Computed values

We ran MGGAC on MgVSiO5 (Cc) and found that its largest local spin magnetic moment μ<sub>spin</sub> is 1.029 μB.

We ran HSE06 on Zn substituting for Rh in RuRhCo (P3m1) (1 in 9) and found that its largest local spin magnetic moment μ<sub>spin</sub> is 2.240 μB.

When Cs<sub>2</sub>PuO<sub>2</sub>Br<sub>4</sub> (C2/m, No. 12) is calculated with PBEsol, the largest local spin magnetic moment μ<sub>spin</sub> is 2.351 μB.

We ran HSE06 on Sr<sub>2</sub>IrNiO<sub>6</sub>(100) (I4/m, No. 87) (8.2 Å thick film) and found that its largest local spin magnetic moment μ<sub>spin</sub> is 1.711 μB.